[r2SCAN] barium borophosphate (space group No. 152), for T = 300 K: lattice thermal conductivity within one 100 nm grain (a) = 1.0 W/(m K), lattice thermal conductivity within one 100 nm grain (b) = 1.0 W/(m K), lattice thermal conductivity within one 100 nm grain (c) = 3.8 W/(m K)
[r2SCAN] double perovskite lanthanum magnesium titanate, for T = 600 K: lattice thermal conductivity within one 100 nm grain (a) = 2.1 W/(m K), lattice thermal conductivity within one 100 nm grain (b) = 1.9 W/(m K), lattice thermal conductivity within one 100 nm grain (c) = 2.1 W/(m K)